{"compound": "Ba2LaTaO6", "space_group": "C2/m", "method": "r2SCAN+rVV10", "calculated smallest direct gap [eV]": 4.137}
{"compound": "AlB5N6", "space_group": "P-62m", "system": "uniaxially strained by -1.5% along [1-100]", "method": "HSE06@PBE", "calculated smallest direct gap [eV]": 5.278}
{"compound": "K2Sr2Si2O7", "space_group": "P-3", "method": "HSE06@PBE", "calculated smallest direct gap [eV]": 4.782}
{"compound": "cubic ZnS", "method": "SCAN", "calculated smallest direct gap [eV]": 2.709, "measured": "band gap 3.66 eV (zincblende, 300 K, direct)"}
{"compound": "PbSiP2", "space_group": "P3m1", "system": "+1.6% (0001) biaxial strain", "method": "HSEsol", "calculated smallest direct gap [eV]": 1.382}
{"compound": "MgSnC2N4", "space_group": "C2/m", "method": "HSE06@PBE", "calculated smallest direct gap [eV]": 1.708}
{"compound": "ordered Ge0.125Si0.875", "space_group": "R3m", "system": "+0.8% (0001) biaxial strain", "method": "DFT (PBEsol)", "calculated smallest direct gap [eV]": 1.057}
{"compound": "SiGe5N8", "space_group": "Pm", "system": "+3% biaxial strain in the (001) plane, other dimensions held", "method": "HSE06@PBE", "calculated smallest direct gap [eV]": 3.356}